When the reaction AlH(CH3)2* → AlH(CH3)* + CH3* on Al-terminated θ-CuAl2(001) is calculated with harmonic transition-state theory on optB88-vdW//rev-vdW-DF2 (remark: the same calculation in rev-vdW-DF2 missed its lab check on barriers), the log₁₀ of the forward rate constant k_f (s⁻¹) at 200 °C is 9.1, the log₁₀ of the forward rate constant k_f (s⁻¹) at 300 °C is 9.5, the log₁₀ of the forward rate constant k_f (s⁻¹) at 400 °C is 9.8, the common logarithm of the rate constant of the back reaction in s⁻¹ per site, at 300 °C and unit coverages is 8.3 and the log10 of the probability of reaction per surface impingement from the gas at 300 °C is 0.0.
We ran harmonic transition-state theory on r²SCAN+rVV10//rev-vdW-DF2 on the fragmentation of adsorbed Si2H6 into adsorbed SiH3SiH2 and one hydrogen adatom on the Si-terminated (111) face of C54 TiSi2 precovered with bromine at an areal density of 8.8 atoms/nm² (supercell area of 1.36 nm²) (remark: the same calculation in rev-vdW-DF2 missed its lab check on clean surfaces' barriers; the surface itself rearranges; the layer has a lower arrangement that the search missed; the search may have missed a lower arrangement of the layer; may include a further rebuilding of the surface; the layer is metastable) and found that its log₁₀ of the forward rate constant k_f (s⁻¹) at 200 °C is -5.5, its log₁₀ of the forward rate constant k_f (s⁻¹) at 300 °C is -2.6 and its log₁₀ of the forward rate constant k_f (s⁻¹) at 400 °C is -0.5.
We ran harmonic transition-state theory on optB88-vdW//rev-vdW-DF2 on the reaction CH3C(CH2)CH2* → tmm* + H* on N-terminated ε-TaN(10-11) (tmm: trimethylenemethane) (remark: the same calculation in rev-vdW-DF2 missed its lab check on barriers) and found that its log₁₀ of the forward rate constant k_f (s⁻¹) at 200 °C is 7.1, its log₁₀ of the forward rate constant k_f (s⁻¹) at 300 °C is 8.2, its log₁₀ of the forward rate constant k_f (s⁻¹) at 400 °C is 8.9 and its common logarithm of the rate constant of the back reaction in s⁻¹ per site, at 300 °C and unit coverages is 0.1.
We ran harmonic transition-state theory on rev-vdW-DF2 on the H-transfer step from adsorbed COOH to the Ru(10-11) surface, COOH* → CO2* + H* (remark: this method missed its lab check on barriers) and found that its log₁₀ of the forward rate constant k_f (s⁻¹) at 200 °C is 6.6, its log₁₀ of the forward rate constant k_f (s⁻¹) at 300 °C is 7.8, its log₁₀ of the forward rate constant k_f (s⁻¹) at 400 °C is 8.6 and its common logarithm of the rate constant of the back reaction in s⁻¹ per site, at 300 °C and unit coverages is 4.1.
We ran harmonic transition-state theory on RPBE//rev-vdW-DF2 on the H-transfer step from adsorbed BHF to the Mo(110) surface, BHF* → BF* + H* and found that its log₁₀ of the forward rate constant k_f (s⁻¹) at 200 °C is 12.5, its log₁₀ of the forward rate constant k_f (s⁻¹) at 300 °C is 12.5, its log₁₀ of the forward rate constant k_f (s⁻¹) at 400 °C is 12.5 and its common logarithm of the rate constant of the back reaction in s⁻¹ per site, at 300 °C and unit coverages is 10.3.
When the reaction Ir(MeCp)(cod)* + O* → Ir(MeCp)* + cyclo[CH(O)CH2CH2CHCHCH2CH2CH]* on Ir(111) (cod: 1,5-cyclooctadiene) is calculated with harmonic transition-state theory on optB88-vdW//rev-vdW-DF2 (remark: the same calculation in rev-vdW-DF2 missed its lab check on barriers; the path may rise further; only an estimate, as no saddle converged), the log10 k_fwd (s⁻¹ per site, unit coverages) at 200 °C is -5.3, the log10 k_fwd (s⁻¹ per site, unit coverages) at 300 °C is -2.0, the log10 k_fwd (s⁻¹ per site, unit coverages) at 400 °C is 0.3 and the common logarithm of the rate constant of the back reaction in s⁻¹ per site, at 300 °C and unit coverages is -17.2.
When the reaction MoH2(Cp)* → MoH(Cp)* + H* on Mo/N-terminated β-Mo2N(001) is calculated with harmonic transition-state theory on r²SCAN+rVV10//rev-vdW-DF2 (remark: the same calculation in rev-vdW-DF2 missed its lab check on barriers), the log₁₀ of the forward rate constant k_f (s⁻¹) at 200 °C is 9.4, the log₁₀ of the forward rate constant k_f (s⁻¹) at 300 °C is 10.0, the log₁₀ of the forward rate constant k_f (s⁻¹) at 400 °C is 10.5 and the common logarithm of the rate constant of the back reaction in s⁻¹ per site, at 300 °C and unit coverages is 11.3.
When *CH3C(O)NCH2 + *O → *CH3C(O)NCH + *OH on Ni(111) is calculated with harmonic transition-state theory on r²SCAN+rVV10//rev-vdW-DF2 (remark: the same calculation in rev-vdW-DF2 missed its lab check on barriers), the log10 k_fwd (s⁻¹ per site, unit coverages) at 200 °C is 0.6, the log10 k_fwd (s⁻¹ per site, unit coverages) at 300 °C is 2.8, the log10 k_fwd (s⁻¹ per site, unit coverages) at 400 °C is 4.4 and the common logarithm of the rate constant of the back reaction in s⁻¹ per site, at 300 °C and unit coverages is 3.2.
We ran harmonic transition-state theory on rev-vdW-DF2 on SiCl3OCH(CH2N(CH3)2)(CH3)* dissociation to SiCl3* + dmap* over NiSi(111) (Ni/Si termination) (dmap: 1-dimethylamino-2-propoxide) (remark: this method missed its lab check on barriers; it probably has a faster way to split; only an estimate, as no saddle converged) and found that its log₁₀ of the forward rate constant k_f (s⁻¹) at 200 °C is 0.4, its log₁₀ of the forward rate constant k_f (s⁻¹) at 300 °C is 2.4, its log₁₀ of the forward rate constant k_f (s⁻¹) at 400 °C is 3.8, its common logarithm of the rate constant of the back reaction in s⁻¹ per site, at 300 °C and unit coverages is -5.3 and its log10 of the probability of reaction per surface impingement from the gas at 300 °C is -4.4.
When the reaction Rh(acac)(cod)* + O* → Rh(cyclo[CH2CH2CHCHCH2CHCHCH])(acac)* + OH* on Rh(111) (acac: acetylacetonate, cod: 1,5-cyclooctadiene) is calculated with harmonic transition-state theory on RPBE//rev-vdW-DF2, the log10 k_fwd (s⁻¹ per site, unit coverages) at 200 °C is -6.9, the log10 k_fwd (s⁻¹ per site, unit coverages) at 300 °C is -3.4, the log10 k_fwd (s⁻¹ per site, unit coverages) at 400 °C is -0.9 and the common logarithm of the rate constant of the back reaction in s⁻¹ per site, at 300 °C and unit coverages is 0.3.
When the reaction Me-amd* → CH3CNCH3* + CH3N* on Ru/Si-terminated CsCl-type RuSi(110) (Me-amd: N,N'-dimethylacetamidinate) is calculated with harmonic transition-state theory on optB88-vdW//rev-vdW-DF2 (remark: the same calculation in rev-vdW-DF2 missed its lab check on barriers), the log₁₀ of the forward rate constant k_f (s⁻¹) at 200 °C is -0.9, the log₁₀ of the forward rate constant k_f (s⁻¹) at 300 °C is 1.4, the log₁₀ of the forward rate constant k_f (s⁻¹) at 400 °C is 3.1 and the common logarithm of the rate constant of the back reaction in s⁻¹ per site, at 300 °C and unit coverages is -0.3.
When SiCl(CH3)2* → SiClCH3* + CH3* on Co(0001) is calculated with harmonic transition-state theory on r²SCAN+rVV10//rev-vdW-DF2 (remark: the same calculation in rev-vdW-DF2 missed its lab check on barriers), the log₁₀ of the forward rate constant k_f (s⁻¹) at 200 °C is 6.9, the log₁₀ of the forward rate constant k_f (s⁻¹) at 300 °C is 7.8, the log₁₀ of the forward rate constant k_f (s⁻¹) at 400 °C is 8.5 and the common logarithm of the rate constant of the back reaction in s⁻¹ per site, at 300 °C and unit coverages is 7.2.
We ran harmonic transition-state theory on rev-vdW-DF2 on the dissociation of adsorbed CHNH2 into adsorbed CNH2 and H on the Al/Rh-terminated RhAl(110) surface (remark: this method missed its lab check on barriers) and found that its log₁₀ of the forward rate constant k_f (s⁻¹) at 200 °C is 7.2, its log₁₀ of the forward rate constant k_f (s⁻¹) at 300 °C is 8.2, its log₁₀ of the forward rate constant k_f (s⁻¹) at 400 °C is 8.9 and its common logarithm of the rate constant of the back reaction in s⁻¹ per site, at 300 °C and unit coverages is 5.1.
We ran harmonic transition-state theory on RPBE//rev-vdW-DF2 on the reaction Co(CH2CHCH2)* → Co* + CH2CHCH2* on Si-terminated CoSi2(111) precovered with 16.1 Si per nm² (supercell area of 1.12 nm²) and found that its log₁₀ of the forward rate constant k_f (s⁻¹) at 200 °C is 2.6, its log₁₀ of the forward rate constant k_f (s⁻¹) at 300 °C is 4.3, its log₁₀ of the forward rate constant k_f (s⁻¹) at 400 °C is 5.6 and its common logarithm of the rate constant of the back reaction in s⁻¹ per site, at 300 °C and unit coverages is 9.8.
When the splitting of cyclo[CH2CH2CHCHCH] into cyclopentadiene and atomic hydrogen on platinum (111) (all species adsorbed) is calculated with harmonic transition-state theory on optB88-vdW//rev-vdW-DF2 (remark: the same calculation in rev-vdW-DF2 missed its lab check on barriers), the log₁₀ of the forward rate constant k_f (s⁻¹) at 200 °C is 5.8, the log₁₀ of the forward rate constant k_f (s⁻¹) at 300 °C is 7.0, the log₁₀ of the forward rate constant k_f (s⁻¹) at 400 °C is 7.9 and the common logarithm of the rate constant of the back reaction in s⁻¹ per site, at 300 °C and unit coverages is 5.2.
We ran harmonic transition-state theory on rev-vdW-DF2 on the reaction MoH(Cp)* → Mo(Cp)* + H* on Si-terminated hexagonal MoSi2(10-11) (remark: this method missed its lab check on barriers) and found that its log₁₀ of the forward rate constant k_f (s⁻¹) at 200 °C is 6.4, its log₁₀ of the forward rate constant k_f (s⁻¹) at 300 °C is 7.6, its log₁₀ of the forward rate constant k_f (s⁻¹) at 400 °C is 8.5 and its common logarithm of the rate constant of the back reaction in s⁻¹ per site, at 300 °C and unit coverages is 7.3.
We ran harmonic transition-state theory on rev-vdW-DF2 on the surface reaction Ti(N(CH3)2)3(ads) → Ti(N(CH3)2)2(ads) + N(CH3)2(ads) on Al3Ti(110) with Al termination (remark: this method missed its lab check on barriers; the program warned about an electronic state) and found that its log₁₀ of the forward rate constant k_f (s⁻¹) at 200 °C is 1.9, its log₁₀ of the forward rate constant k_f (s⁻¹) at 300 °C is 3.7, its log₁₀ of the forward rate constant k_f (s⁻¹) at 400 °C is 5.0 and its common logarithm of the rate constant of the back reaction in s⁻¹ per site, at 300 °C and unit coverages is 1.9.
We ran harmonic transition-state theory on RPBE//rev-vdW-DF2 on the decomposition of surface-bound C2H2 to 2 surface-bound CH fragments on the W(110) facet and found that its log₁₀ of the forward rate constant k_f (s⁻¹) at 200 °C is 2.2, its log₁₀ of the forward rate constant k_f (s⁻¹) at 300 °C is 4.2, its log₁₀ of the forward rate constant k_f (s⁻¹) at 400 °C is 5.6, its common logarithm of the rate constant of the back reaction in s⁻¹ per site, at 300 °C and unit coverages is 0.9 and its log10 of the probability of reaction per surface impingement from the gas at 300 °C is 0.0.
We ran harmonic transition-state theory on optB88-vdW//rev-vdW-DF2 on Al(C2H5)Cl2* dissociation into AlCl2* and C2H5* on the Al/Ir-terminated IrAl(110) surface (remark: the same calculation in rev-vdW-DF2 missed its lab check on barriers; an earlier saddle may be higher) and found that its log₁₀ of the forward rate constant k_f (s⁻¹) at 200 °C is 9.8, its log₁₀ of the forward rate constant k_f (s⁻¹) at 300 °C is 10.2, its log₁₀ of the forward rate constant k_f (s⁻¹) at 400 °C is 10.5, its common logarithm of the rate constant of the back reaction in s⁻¹ per site, at 300 °C and unit coverages is 8.1 and its log10 of the probability of reaction per surface impingement from the gas at 300 °C is 0.0.
We ran harmonic transition-state theory on RPBE//rev-vdW-DF2 on the dissociation of SiI3N(C(CH3)(NCH(CH3)2))(CH(CH3)2)* into SiI2N(C(CH3)(NCH(CH3)2))(CH(CH3)2)* and I* on Co/Si-terminated CoSi(100) (remark: an adsorbate has partly split; a lower, chelated state may have been missed; only an estimate, as no saddle converged) and found that its log₁₀ of the forward rate constant k_f (s⁻¹) at 200 °C is 11.1, its log₁₀ of the forward rate constant k_f (s⁻¹) at 300 °C is 11.3 and its log₁₀ of the forward rate constant k_f (s⁻¹) at 400 °C is 11.4.
We ran harmonic transition-state theory on optB88-vdW//rev-vdW-DF2 on CHOH* → COH* + H* on the Si-terminated NbSi2(10-12) surface (remark: the same calculation in rev-vdW-DF2 missed its lab check on barriers; the surface itself rearranges) and found that its log₁₀ of the forward rate constant k_f (s⁻¹) at 200 °C is 6.2, its log₁₀ of the forward rate constant k_f (s⁻¹) at 300 °C is 7.5 and its log₁₀ of the forward rate constant k_f (s⁻¹) at 400 °C is 8.5.
When the reaction HCN* → CN* + H* on Al/Ni-terminated NiAl(110) precovered with 7.5 Al(CH3) per nm² (0.94 nm² cell) is calculated with harmonic transition-state theory on rev-vdW-DF2 (remark: this method missed its lab check on clean surfaces' barriers; an adsorbed state may be short-lived; the barrier may be too high, as the path starts above the reactants' lowest state; the saddle has no imaginary mode on a rigid slab; the layer rearranges into a higher form than its reference, and a lower one may exist; may be too fast, as any rise to the separated fragments isn't counted), the log₁₀ of the forward rate constant k_f (s⁻¹) at 200 °C is -6.2, the log₁₀ of the forward rate constant k_f (s⁻¹) at 300 °C is -2.7 and the log₁₀ of the forward rate constant k_f (s⁻¹) at 400 °C is -0.2.
When Co(CH3NC(CH3)NCH2)* → Co* + CH3NC(CH3)NCH2* on CoAl(110) (mixed Al/Co termination) is calculated with harmonic transition-state theory on rev-vdW-DF2 (remark: this method missed its lab check on barriers; the program warned about an electronic state), the log₁₀ of the forward rate constant k_f (s⁻¹) at 200 °C is 4.7, the log₁₀ of the forward rate constant k_f (s⁻¹) at 300 °C is 6.1, the log₁₀ of the forward rate constant k_f (s⁻¹) at 400 °C is 7.1 and the common logarithm of the rate constant of the back reaction in s⁻¹ per site, at 300 °C and unit coverages is 7.4.
When the reaction WO(OH)* → WO2* + H* on Si-terminated tetragonal WSi2(112) is calculated with harmonic transition-state theory on rev-vdW-DF2 (remark: this method missed its lab check on barriers), the log₁₀ of the forward rate constant k_f (s⁻¹) at 200 °C is 4.7, the log₁₀ of the forward rate constant k_f (s⁻¹) at 300 °C is 6.0 and the log₁₀ of the forward rate constant k_f (s⁻¹) at 400 °C is 6.9.